Calculated properties

Task: estimate the DFT (r2SCAN) result for an O atom (bonded to 2 In and 1 Ga; 3.18 Å from the defect) at an O vacancy holding one H (charge +1; as H on metal; the missing O was bonded to 4 In; nearest metals In at 2.0 Å, In at 2.2 Å, In at 2.2 Å, In at 2.3 Å and Ga at 3.3 Å) in amorphous multicomponent oxide with In, Ga and Zn cations in a mole ratio of 3:2:1 (remark: not checked against measurements; a learned potential made the glass; without the cell's charged background, about 0.2 eV higher per unit of positive charge; with the core hole its sign may differ).
Answer: initial-state O 1s binding-energy shift (relative to its element's mean in the defect-free film) -0.38 eV and initial-state O 1s binding-energy shift (relative to the same atom without the defect) 0.16 eV

Q: What does DFT (r2SCAN) give for an O atom (bonded to 4 Zn; to 1 In and 3 Zn without the defect; 3.96 Å from the defect) at interstitial H (charge -1; as a hydroxyl; nearest metals Zn at 2.4 Å, Zn at 2.4 Å, Zn at 2.4 Å, Zn at 2.4 Å and In at 2.5 Å) in amorphous InZnO_x (In/Zn = 1/2) (remark: not checked against measurements; a learned potential made the glass; it may ionize in a larger cell; metals trap two of the electrons, and in HSE06 such forms are almost never as stable as charge +1; without the cell's charged background, about 0.2 eV higher per unit of positive charge; with the core hole its sign may differ)?
A: The initial-state O 1s binding-energy shift (relative to its element's mean in the defect-free film) is -0.27 eV and the initial-state O 1s binding-energy shift (relative to the same atom without the defect) is -0.10 eV.

Q: What does DFT (r2SCAN) give for an O atom (bonded to 1 In and 2 Ga; 3.27 Å from the defect) at an O vacancy holding two H (charge 0; as two H on metals; the missing O was bonded to 3 Ga; nearest metals Ga at 1.9 Å, Ga at 2.3 Å, Ga at 2.4 Å, Ga at 2.9 Å and Ga at 3.0 Å) in amorphous InGaO_x (In/Ga = 1/2) (remark: not checked against measurements; a learned potential made the glass; with the core hole its sign may differ)?
A: The initial-state O 1s binding-energy shift (relative to its element's mean in the defect-free film) is -0.77 eV and the initial-state O 1s binding-energy shift (relative to the same atom without the defect) is 0.06 eV.

Q: What does DFT (r2SCAN) give for an O atom (bonded to 3 Ga; 2.77 Å from the defect) at an O vacancy (charge +2; the missing O was bonded to 3 Ga; nearest metals Ga at 2.6 Å, Ga at 2.7 Å, Ga at 2.8 Å, Ga at 3.0 Å and Ga at 3.4 Å) in amorphous Ga-Zn oxide (Ga:Zn = 5:1) (remark: not checked against measurements; a learned potential made the glass; without the cell's charged background, about 0.2 eV higher per unit of positive charge; with the core hole its sign may differ)?
A: The initial-state O 1s binding-energy shift (relative to its element's mean in the defect-free film) is -0.14 eV and the initial-state O 1s binding-energy shift (relative to the same atom without the defect) is 0.05 eV.

Task: estimate the DFT (r2SCAN) result for an O atom (bonded to 1 Ga and 2 Zn; 3.82 Å from the defect) at an O vacancy holding one H (charge +1; as H on metal; the missing O was bonded to 1 In and 2 Ga; nearest metals Ga at 1.8 Å, In at 1.9 Å, Ga at 2.8 Å, Ga at 3.3 Å and Ga at 3.4 Å) in amorphous In-Ga-Zn oxide (In:Ga:Zn = 2:3:1) (remark: not checked against measurements; a learned potential made the glass; without the cell's charged background, about 0.2 eV higher per unit of positive charge; with the core hole its sign may differ).
Answer: initial-state O 1s binding-energy shift (relative to its element's mean in the defect-free film) -0.78 eV and initial-state O 1s binding-energy shift (relative to the same atom without the defect) 0.04 eV

Task: estimate the DFT (r2SCAN) result for an O atom (bonded to 2 Ga and 1 Zn; 3.89 Å from the defect) at interstitial H (charge -1; as a hydroxyl; nearest metals Zn at 2.4 Å, Ga at 2.6 Å, Zn at 2.6 Å, Ga at 2.6 Å and Zn at 3.0 Å) in amorphous GaZnO_x (Ga/Zn = 1/2) (remark: not checked against measurements; a learned potential made the glass; metals trap two of the electrons, and in HSE06 such forms are almost never as stable as charge +1; without the cell's charged background, about 0.2 eV higher per unit of positive charge; with the core hole its sign may differ).
Answer: initial-state O 1s binding-energy shift (relative to its element's mean in the defect-free film) 0.13 eV and initial-state O 1s binding-energy shift (relative to the same atom without the defect) 0.06 eV

Q: What does DFT (r2SCAN) give for an O atom (bonded to 2 Ga and 2 Zn; to 2 Ga and 1 Zn without the defect; 3.01 Å from the defect) at an O vacancy (charge 0; the missing O was bonded to 2 Ga and 1 Zn; nearest metals Ga at 1.6 Å, Zn at 1.8 Å, Ga at 2.3 Å, Ga at 2.5 Å and Zn at 3.4 Å) in amorphous Ga-Zn oxide (Ga:Zn = 2:1) (remark: not checked against measurements; a learned potential made the glass; with the core hole its sign may differ)?
A: The initial-state O 1s binding-energy shift (relative to its element's mean in the defect-free film) is 0.40 eV and the initial-state O 1s binding-energy shift (relative to the same atom without the defect) is 0.08 eV.

Q: What does DFT (r2SCAN) give for an O atom (bonded to 3 Ga; 3.91 Å from the defect) at interstitial H (charge -1; as a hydroxyl; nearest metals Ga at 2.5 Å, Ga at 2.5 Å, Ga at 2.8 Å, Ga at 2.9 Å and Ga at 3.1 Å) in Ga$_{2}$O$_{3}$ in the amorphous state (remark: not checked against measurements; a learned potential made the glass; metals trap two of the electrons; without the cell's charged background, about 0.2 eV higher per unit of positive charge; with the core hole its sign may differ)?
A: The initial-state O 1s binding-energy shift (relative to its element's mean in the defect-free film) is -0.20 eV and the initial-state O 1s binding-energy shift (relative to the same atom without the defect) is -0.37 eV.

Task: estimate the DFT (r2SCAN) result for an O atom (bonded to 3 In and 1 Zn; 3.33 Å from the defect) at interstitial H (charge -1; as H on metal; nearest metals In at 1.7 Å, Zn at 2.2 Å, Ga at 3.0 Å, In at 3.1 Å and In at 3.5 Å) in amorphous multicomponent oxide with In, Ga and Zn cations in a mole ratio of 10:1:1 (remark: not checked against measurements; a learned potential made the glass; usually not the lowest form at this charge; includes a lasting rearrangement of the glass; without the cell's charged background, about 0.2 eV higher per unit of positive charge; with the core hole its sign may differ).
Answer: initial-state O 1s binding-energy shift (relative to its element's mean in the defect-free film) 0.41 eV and initial-state O 1s binding-energy shift (relative to the same atom without the defect) -0.02 eV

Task: estimate the DFT (r2SCAN) result for an O atom (of a hydroxyl; neighbours In at 2.16 Å (which has 5 O), In at 2.21 Å (6 O); H at 0.971 Å; 0.97 Å from the defect) at interstitial H (charge -1; as a hydroxyl; nearest metals In at 2.8 Å, In at 2.9 Å, Ga at 2.9 Å, In at 3.0 Å and In at 3.1 Å) in amorphous InGaO_x (In/Ga = 2/1) (remark: not checked against measurements; a learned potential made the glass; metals trap two of the electrons, and in HSE06 such forms are almost never as stable as charge +1; includes a lasting rearrangement of the glass; without the cell's charged background, about 0.2 eV higher per unit of positive charge; with the core hole its sign may differ).
Answer: initial-state O 1s binding-energy shift (relative to its element's mean in the defect-free film) 0.80 eV and initial-state O 1s binding-energy shift (relative to the same atom without the defect) 0.92 eV

Task: estimate the DFT (r2SCAN) result for an O atom (bonded to 3 In; 2.71 Å from the defect) at an O vacancy with one H 2.1 Å away (charge -1; as H on metal; the missing O was bonded to 3 In; the metals nearest to the vacant site are In at 1.7 Å, In at 1.8 Å, In at 2.2 Å, In at 3.6 Å and In at 3.9 Å) in amorphous InZnO_x (In/Zn = 5/1) (remark: not checked against measurements; a learned potential made the glass; the structure isn't a minimum in HSE06; metals trap two of the electrons, and in HSE06 such forms are almost never as stable as charge +1; without the cell's charged background, about 0.2 eV higher per unit of positive charge; with the core hole its sign may differ).
Answer: initial-state O 1s binding-energy shift (relative to its element's mean in the defect-free film) -0.19 eV and initial-state O 1s binding-energy shift (relative to the same atom without the defect) 0.24 eV

Q: What does DFT (r2SCAN) give for an O atom (bonded to 1 In and 2 Zn; 3.26 Å from the defect) at an O vacancy with one H 4.1 Å away (charge -1; as H on metal; the missing O was bonded to 2 In and 2 Zn; the metals nearest to the vacant site are Zn at 1.6 Å, In at 1.8 Å, In at 2.5 Å, In at 3.1 Å and Zn at 3.3 Å) in amorphous InZnO_x (In/Zn = 1/1) (remark: not checked against measurements; a learned potential made the glass; metals trap two of the electrons, and in HSE06 such forms are almost never as stable as charge +1; without the cell's charged background, about 0.2 eV higher per unit of positive charge; with the core hole its sign may differ)?
A: The initial-state O 1s binding-energy shift (relative to its element's mean in the defect-free film) is -0.42 eV and the initial-state O 1s binding-energy shift (relative to the same atom without the defect) is 0.02 eV.

Q: What does DFT (r2SCAN) give for an O atom (bonded to 2 In and 1 Ga; 3.41 Å from the defect) at an O vacancy with one H 4.0 Å away (charge -1; as H on metal; the missing O was bonded to 1 In, 1 Ga and 1 Zn; the metals nearest to the vacant site are Ga at 1.4 Å, In at 1.7 Å, Zn at 2.2 Å, Zn at 3.3 Å and In at 3.5 Å) in amorphous InGaZnO4 (remark: not checked against measurements; a learned potential made the glass; metals trap two of the electrons, and in HSE06 such forms are almost never as stable as charge +1; without the cell's charged background, about 0.2 eV higher per unit of positive charge; with the core hole its sign may differ)?
A: The initial-state O 1s binding-energy shift (relative to its element's mean in the defect-free film) is -0.23 eV and the initial-state O 1s binding-energy shift (relative to the same atom without the defect) is -0.10 eV.

Q: What does DFT (r2SCAN) give for an O atom (bonded to 1 In, 1 Ga and 2 Zn; 3.27 Å from the defect) at an O vacancy with one H 3.4 Å away (charge -1; as H on metal; the missing O was bonded to 1 Ga and 2 Zn; the metals nearest to the vacant site are Zn at 1.6 Å, Zn at 1.7 Å, Zn at 2.1 Å, Zn at 2.2 Å and Zn at 3.3 Å) in amorphous multicomponent oxide with In, Ga and Zn cations in a mole ratio of 1:1:4 (remark: not checked against measurements; a learned potential made the glass; it may ionize in a larger cell; metals trap two of the electrons, and in HSE06 such forms are almost never as stable as charge +1; includes a lasting rearrangement of the glass; without the cell's charged background, about 0.2 eV higher per unit of positive charge; with the core hole its sign may differ)?
A: The initial-state O 1s binding-energy shift (relative to its element's mean in the defect-free film) is 0.40 eV and the initial-state O 1s binding-energy shift (relative to the same atom without the defect) is -0.34 eV.

Q: What does DFT (r2SCAN) give for an O atom (bonded to 1 In and 2 Ga; 3.58 Å from the defect) at interstitial H (charge -1; as H on metal; nearest metals Ga at 1.9 Å, In at 1.9 Å, Ga at 3.0 Å, Ga at 3.2 Å and Ga at 3.5 Å) in amorphous In-Ga oxide (In:Ga = 1:5) (remark: not checked against measurements; a learned potential made the glass; usually not the lowest form at this charge; without the cell's charged background, about 0.2 eV higher per unit of positive charge; with the core hole its sign may differ)?
A: The initial-state O 1s binding-energy shift (relative to its element's mean in the defect-free film) is -0.60 eV and the initial-state O 1s binding-energy shift (relative to the same atom without the defect) is -0.10 eV.

Task: estimate the DFT (r2SCAN) result for an O atom (bonded to 3 In and 1 Ga; to 2 In and 1 Ga without the defect; 2.93 Å from the defect) at an O vacancy holding one H (charge +1; as H on metal; the missing O was bonded to 2 In, 1 Ga and 1 Zn; nearest metals Ga at 1.7 Å, In at 2.2 Å, In at 2.3 Å, Zn at 2.7 Å and Ga at 3.2 Å) in amorphous multicomponent oxide with In, Ga and Zn cations in a mole ratio of 3:1:1 (remark: not checked against measurements; a learned potential made the glass; includes a lasting rearrangement of the glass; without the cell's charged background, about 0.2 eV higher per unit of positive charge; with the core hole its sign may differ).
Answer: initial-state O 1s binding-energy shift (relative to its element's mean in the defect-free film) 0.42 eV and initial-state O 1s binding-energy shift (relative to the same atom without the defect) -0.12 eV